TiNb3S6 in P6322; PBEsol+DMFT; largest lasting moment of a d shell in the paramagnet 0.929 μB; largest instantaneous moment of a d shell 1.659 μB
Mg2Rh2Si in P4/mbm; HSE06; theoretical band gap 0.00 eV
monoclinic HfSn2S6 in C2/m, #12; rev-vdW-DF2; median energy of the optical transitions 4.600 eV
monoclinic SnSi2Ge6C in Cm, #8; r²SCAN; transverse speed of sound in a polycrystal 3.429 km/s; elastic Debye temperature 410.3 K